| Formula | Symmetry | System | Functional | Remark | Result |
|---|---|---|---|---|---|
| free-standing (001) slab of polar orthorhombic (Pca21) HfO$_2$ with 6 cation layers | - | polar axis [001], adsorbed species: NH$_2$⁻ (positive face) and H⁺ (negative face), 1 each per 26 Å² | HSE06 on r²SCAN+rVV10 geometries | not checked against measurements; sensitive to the arrangement of H; the k-mesh can miss a band edge | electron affinity (from the bulk band edge, polarization's positive face) 0.10 eV; electron affinity (from the bulk band edge, polarization's negative face) 1.38 eV |
| a-InGaZnO (In:Ga:Zn = 2:3:1) | - | O atom (neighbours Ga at 1.79 Å (which has 4 O), Zn at 1.91 Å (4 O), In at 2.16 Å (4 O); 3.14 Å from the defect) at an O vacancy holding one H (charge -1; as H on metal; the missing O was bonded to 1 In and 2 Ga; nearest metals Ga at 1.8 Å, Ga at 1.8 Å, In at 2.1 Å, Ga at 3.6 Å and Ga at 3.6 Å) | DFT-r2SCAN | such values missed their lab check; a learned potential made the glass; it may ionize in a larger cell; metals trap two of the electrons, and in HSE06 such forms are almost never as stable as charge +1 | quadrupole coupling C_Q of ¹⁷O -3.86 MHz; field-gradient asymmetry η 0.34 |
| SrIn | Fdd2 | r2SCAN structure, axes c < a < b | DFT-HSE06 | its Fermi surface is small, so slight doping could change this greatly | mean Fermi velocity 2.86 ×10⁵ m/s |
| the gas-phase dissociative electron attachment e⁻ + Ge(O)Me → GeO⁻ + CH3 | - | - | CCSD(T)//ωB97X-D3(BJ) | not checked against measurements | thermochemical threshold energy at 0 K 0.26 eV |
| amorphous InGaZnO$_4$ | - | O atom (neighbours Ga at 1.86 Å (which has 4 O), Zn at 1.91 Å (4 O), Zn at 1.97 Å (4 O); 2.43 Å from the defect) at interstitial H (charge 0; as H on metal; nearest metals Zn at 1.8 Å, Zn at 2.7 Å, Ga at 3.0 Å, Ga at 3.3 Å and Ga at 3.3 Å) | DFT-r2SCAN | a learned potential made the glass; this form is never the stable one in HSE06 | net s spin on the atom (in its PAW sphere) 0.007 electrons; net p spin on the atom (in its PAW sphere) 0.097 electrons |
| Zn/Si co-substituted wurtzite Al$_{0.75}$Sc$_{0.25}$N with cation-site fractions of 2.08% Zn and 2.08% Si | - | zero stress, one Al$_{34}$Sc$_{12}$SiZnN$_{48}$ special quasirandom structure (SQS), single-domain | DFT (LDA) | not checked against measurements | piezoelectric constant e33 2.37 C/m²; piezoelectric constant e31 -0.76 C/m²; piezoelectric constant e15 -0.31 C/m²; piezoelectric constant e31,f of a clamped film -2.11 C/m² |
| polar dissociation of an isolated TeF$_4$ molecule to TeF$_3$⁺ and F⁻ by electron impact | - | - | ωB97M-V//ωB97X-D3(BJ) | not checked against measurements | thermochemical threshold energy at 0 K 9.48 eV |
| sphalerite-type GaN with Si occupying 12.5% of the cation sublattice and compensating vacancies occupying 4.17% of it | - | unstressed, disorder represented by a single Ga$_{40}$Si$_6$N$_{48}$ quasirandom cell | DFT (LDA) | not checked against measurements | energy relative to the wurtzite phase 11.9 meV per formula unit |
| gas-phase reaction InF2 → InF + F | - | - | a collision-limit estimate on PBE0-D3(BJ) | not checked against measurements | log10 of an upper bound on the high-pressure rate constant in s⁻¹ (200 °C) -12.1; log10 of an upper bound on the high-pressure rate constant in s⁻¹ (300 °C) -7.3; log10 of an upper bound on the high-pressure rate constant in s⁻¹ (400 °C) -3.9 |
| carbon interstitial (C_i) in the vicinity of the SiO$_2$–4H-SiC(11-20) interface | - | at a depth of 2.2 Å in amorphous SiO$_2$ from interface 1, first shell of 1 O + 1 Si for defect charge +2 and 1 O + 2 Si for -2 | DFT-HSE06 | one site in one model; this method missed its lab check | isotropic C-13 hyperfine coupling of the atom with the most spin (charge state -1) 31.7 MHz |
| hydrogenated amorphous silicon carbide (SiC:H) with 42% H (modelled as Si40C44H60) | - | one Kr atom, at one cell's lowest site, centred 1.64 Å from the nearest atom of the undisturbed glass, closest contact Kr to H 2.37 Å | r²SCAN+rVV10 | not checked against measurements; the glass is a bond-switching model | solution energy (from the free gas, negative if bound) 0.65 eV; zero-point correction to the solution energy 0.02 eV |
| interstitial O in amorphous Ga-Zn-O with an Ga/Zn atomic ratio of 1/1 | - | at a site where it rests at charge 0 as a peroxide ion, with O bonded to Ga at 1.94 Å, Zn at 2.05 Å, Zn at 2.06 Å, and O bonded to Zn at 1.95 Å, Zn at 2.33 Å, Zn at 2.41 Å | DFT-r2SCAN | a learned potential made the glass; not checked against measurements, and a related check on crystals missed; a single hole may be bound too weakly; one site in one model | effective correlation energy U -0.04 eV |
| cubic ZnO (100) slab model (rock salt, Fm-3m, 8 cation layers, no substrate) | - | clean surface | r²SCAN+rVV10 | not checked against measurements | mean bond length in cation layer 1 (counted from the surface, mean of both faces) 2.125 Å; mean bond length in cation layer 2 (counted from the surface, mean of both faces) 2.132 Å; mean bond length in cation layer 3 (counted from the surface, mean of both faces) 2.129 Å; mean bond length in cation layer 4 (counted from the surface, mean of both faces) 2.130 Å |
| Hf$_{0.5}$Zr$_{0.5}$O$_2$ in space group Pca2₁ (No. 29) | - | (111) film, biaxial strain ε = +1%, one quasi-random cation arrangement in a Hf$_{16}$Zr$_{16}$O$_{64}$ cell | r²SCAN+rVV10 | - | mean Born effective charge of Hf 5.25 e; mean Born effective charge of Zr 5.33 e; mean Born effective charge of O -2.64 e |
| amorphous oxide of In and Ga in the atomic ratio 2:1 | - | O atom (neighbours Ga at 1.90 Å (which has 4 O), In at 2.09 Å (5 O), Ga at 2.15 Å (4 O), In at 2.48 Å (6 O); 2.28 Å from the defect) at an O vacancy (charge +1; the missing O was bonded to 2 In and 2 Ga; nearest metals Ga at 1.8 Å, Ga at 1.9 Å, In at 2.6 Å, In at 2.9 Å and Ga at 3.4 Å) | LAK on r²SCAN geometries | not checked against measurements; a learned potential made the glass; this form is never the stable one in HSE06 | isotropic ¹⁷O hyperfine coupling -54.0 MHz; principal ¹⁷O hyperfine value (smallest in size) -42.4 MHz; principal ¹⁷O hyperfine value (middle in size) -43.0 MHz; principal ¹⁷O hyperfine value (largest in size) -76.6 MHz |
| neutral Zn atom interacting with a neutral W atom in vacuum | - | pair energy minus the sum of the isolated-atom energies, lowest state found | scalar-relativistic LDA | not checked against measurements | interaction energy (0.35 Å apart) 7780.1 eV; interaction energy (0.4 Å apart) 5244.7 eV; interaction energy (0.45 Å apart) 3666.4 eV; interaction energy (0.5 Å apart) 2631.4 eV; interaction energy (0.6 Å apart) 1399.9 eV; interaction energy (0.7 Å apart) 758.6 eV |
| Si$_{0.5}$Ge$_{0.5}$(100)-2×1 capped with one H per dimer atom | - | etch step (*Ge)2Ge(OH)2 + H2O(g) → (*Ge)Ge(OH)3 + *GeH (H2O breaking the Ge-Ge back bond; once the site has reacted with 1 H2O), 1.22 nm² slab cell | r²SCAN+rVV10 | not checked against measurements; one random arrangement of the alloy | adsorption energy before reaction (negative if bound) -0.50 eV; reaction energy (from the separated reactants to the product) 0.15 eV |
| interstitial H near the Si(001)/Si$_3$N$_4$ interface | - | 2.1 Å into the Si from interface 1, bonded to 1 Si at charge +1, bonded to 1 Si at charge -1, Fermi level at the VBM of Si, against H2 molecules | HISS | one site in one model; not checked against measurements | formation energy (charge 0) 0.62 eV; formation energy (charge -1) 2.24 eV |
| gas-phase dissociation Mg(NEtMe)(OH) → Mg(OH) + NEtMe | - | - | ωB97M-V//ωB97X-D3(BJ) | not checked against measurements | bond dissociation energy at 0 K 2.96 eV |
| a-InGaZnO (In:Ga:Zn = 1:1:2) | - | O atom (bonded to 2 In and 1 Ga at 1.84 to 2.09 Å), pristine, quenched model 1 | LAK on r²SCAN geometries | such values missed their lab check; a learned potential made the glass | quadrupole coupling C_Q of ¹⁷O 4.51 MHz |
| the Σ11 (113)[1-10] symmetric tilt grain boundary in rock-salt HfN | - | - | r²SCAN + Landauer transport | this method missed its lab check on pure metals' clean boundaries; may not be converged | specific resistance 5.10 fΩ m²; mean electron reflection probability 85.2 %; Landauer conductance per area 0.1670 ×10¹⁵ S/m² |
| polar orthorhombic (Pca21) ZrO$_2$ with In on 12.5% of the cation sites and Nb on 12.5% of the cation sites | - | zero stress, single Zr$_{24}$In$_4$Nb$_4$O$_{64}$ SQS cell, homogeneous polarization switching with polar and spacer layers interchanged | DFT-r2SCAN | the same calculation in r2SCAN+rVV10 missed its lab check; real films switch at far lower fields | intrinsic coercive field from the path's steepest slope (forward) 7.6 MV/cm; intrinsic coercive field from the path's steepest slope (backward) 7.7 MV/cm |
| the reaction cyclo[C(CHC)CCHCHCH]* → cyclo[CCCHCHCH]* + CHC* on Al-terminated RuAl(100) | - | - | harmonic transition-state theory on rev-vdW-DF2 | this method missed its lab check on barriers | log10 of the forward rate constant in s⁻¹ (200 °C) -0.2; log10 of the forward rate constant in s⁻¹ (300 °C) 2.2; log10 of the forward rate constant in s⁻¹ (400 °C) 3.9; log10 of the backward rate constant in s⁻¹ (300 °C, per site at unit coverages) 2.6 |
| a-Si:H with 10 at.% H (H$_{12}$Si$_{108}$ model) | - | one H2O molecule, migration bottleneck of one amorphous cell, 10 Si in the ring, nearest atom of the unperturbed glass 1.96 Å from the centre, shortest contact O···Si = 1.94 Å | PBE0-D3(BJ) on r²SCAN+rVV10 geometries | not checked against measurements; a learned potential made the glass; bonds of the glass change; for the intact gas, which may also react with the glass; the gas is partly an ion, which semilocal DFT favours; a lower path may be missing | barrier to permeation (highest point of the easiest path through the glass, relative to the free gas) 2.55 eV; barrier to diffusion (highest point of the easiest path through the glass, relative to the lowest site) 2.99 eV |
| 3R-MoS$_2$ | R3m, rhombohedral | molybdenum-site yttrium (Y$_{Mo}$) | r²SCAN+rVV10 with HSE06 band edges | the carriers may be the host's own; less sure for a partly filled d or f shell; this method missed its lab check | transition level above valence band (-1/-2) 0.82 eV; transition level below conduction band (-1/-2) 0.60 eV |
| Ag atom inserted into amorphous Na$_2$Si$_2$O$_5$ | - | charge state q = +1, lowest-energy site per supercell, averaged over supercells | DFT-r2SCAN | a learned potential made the glass | Bader charge of Ag 0.57 e; net spin moment 0 μB |
| 2H-WS$_2$ | - | tungsten-site barium (Ba$_{W}$) | r²SCAN+rVV10 with HSE06 band edges | not converged with the cell's size | zero phonon line (electron capture at charge 0) 1.13 eV; relaxation energy (electron capture at charge 0) 0.10 eV; mean phonon energy (electron capture at charge 0) 20 meV; lower bound on the Huang Rhys factor (electron capture at charge 0) 5.2; classical barrier to nonradiative capture (electron capture at charge 0) 2.54 eV; emission width at 300 K (electron capture at charge 0) 0.18 eV |
| amorphous SiO$_2$ with 4.1 OH per 100 Å² of surface | - | tricarbonyl(trimethylenemethane)ruthenium adsorbed, in-plane cell area 1.45 nm² | rev-vdW-DF2//r²SCAN+rVV10 | not checked against measurements; one patch of a glass that a learned potential made; the reference surface relaxed to a lower form; the slab has a lower form | molecular adsorption energy (negative if bound) -0.73 eV |
| bare (110)-oriented molybdenum surface | - | C atom (in CH3OS; bonded to 3 H and S) of reacted MeSO3H (split into CH3OS (on Mo), O (on Mo) and OH (on Mo)), areal coverage of 0.89 per square nanometer | r²SCAN+rVV10 | other products may be lower | bond length C-H 1.09 Å; bond length C-S 1.80 Å; height above the adsorbate-free surface's top heavy atom 3.6 Å |
| gaseous Mo(PMe3)⁻ | - | sextet, anion of: (trimethylphosphine)molybdenum | ωB97X-D3(BJ) | - | zero-point energy 3.099 eV |
| IrSi | Pnma | interstitial O, most stable site, O next to 1 Si and 3 Ir | DFT-r2SCAN | rough, from a coarse k-mesh | relaxation volume 10.4 Å³ |
| Ge | Fd-3m, cubic | Ge-site P impurity at the 90-degree Shockley partial dislocation, Burgers vector 1/6⟨112⟩, line along ⟨110⟩, glide plane (111), core structure: glide set, with the double-period reconstruction, one defect per 16.1 Å of line | DFT-r2SCAN | - | distance from P to its nearest atom (in the bulk, charge +1) 2.43 Å; Löwdin charge of P (in the bulk, charge +1) 0.07 e |